Calculated properties

Ba$_{2}$LuBiO$_{6}$ (barium lutetium bismuth oxide) in Fm$\bar{3}$m, neutral V$_{\mathrm{Ba}}$, 30-atom simulation cell | LDA | net spin moment of the cell: 1.995 μB | largest spin moment on one atom: 0.121 μB